r²SCAN predicts that Se-doped In2O3 (Ia-3, 6.25% of In sites substituted, 1.9×10²¹ cm⁻³) (periodic array of neutral dopants, site beside 6 O, at the undoped r2SCAN lattice, site symmetry 1) (remark: not checked against measurements; another form is close in energy, and other methods may prefer it) has a difference in Fermi level depth in the conduction band (with SOC minus without, undoped host, rigid bands, equal electron count) of -0.002 eV.